{"formula": "Mg₂Ga₂PN₅", "sg": "Pca2₁", "xc": "r2SCAN+rVV10", "mass per unit volume [g/cm3]": 4.36, "decomposition energy ΔE_d (compound minus competing phases) [meV atom⁻¹]": 45, "crystal binding energy relative to isolated atoms [eV atom⁻¹]": 4.67}
{"formula": "NaSbO3", "sg": "I41", "case": "(120) surface", "xc": "r2SCAN", "remark": "perhaps lowered by a distortion", "specific surface energy [J/m^2]": 0.59}
{"formula": "GeO₂", "sg": "Pnma", "expt.": "GeO2 (phase not stated): cohesive energy = 5.01 eV per atom (heats of formation); GeO2 (tetragonal, P42/mnm): density = 6.24 g/cm³", "xc": "r2SCAN", "mass per unit volume [g/cm3]": 4.78, "decomposition energy ΔE_d (compound minus competing phases) [meV atom⁻¹]": 115, "crystal binding energy relative to isolated atoms [eV atom⁻¹]": 4.89}
{"formula": "Ru34AlO2", "sg": "P-3m1", "xc": "r2SCAN", "volume [Å3/atom]": 13.1}
{"formula": "Ta₂ON₂", "sg": "Ibca", "xc": "r2SCAN", "heat of formation [eV atom⁻¹]": -1.48}
{"formula": "Y2AlSi2", "sg": "Immm", "xc": "r2SCAN", "mass per unit volume [g/cm3]": 4.26, "decomposition energy ΔE_d (compound minus competing phases) [meV atom⁻¹]": -6, "crystal binding energy relative to isolated atoms [eV atom⁻¹]": 5.02, "density of states at the Fermi energy [per eV per atom]": 0.45}
{"formula": "WCu₃", "sg": "P1̄", "xc": "r2SCAN", "volume [Å3/atom]": 12.7}
{"formula": "Cs₄CI₃", "sg": "R3̄m", "xc": "HSE06", "calculated smallest direct gap [eV]": 3.45}